| Compound | Symmetry | Case | Theory | Remark | Result |
|---|---|---|---|---|---|
| Y3Ni2Ag3 | P-62m | -1% biaxial strain parallel to (0001) | MS1 | doubtful: the average over energy may be far from the value at the Fermi level itself, and can even change the other way | average DOS within approximately ±0.2 eV of the Fermi level 0.682 states/eV per atom |
| Ca3Cd2As4 | C2/m | - | GGA-PBEsol | - | average DOS within approximately ±0.2 eV of the Fermi level 0.144 states/eV per atom; Voigt–Reuss–Hill shear modulus 29.21 GPa; E_VRH 73.34 GPa; VRH Poisson's ratio 0.255; longitudinal sound velocity vl (polycrystalline) 4.169 km s⁻¹; transverse elastic wave velocity in the polycrystal 2.390 km s⁻¹ |